{"formula": "RbBi2F7", "sg": "Cmm2", "xc": "PBE0", "cell volume per atom [Å3/atom]": 18.7}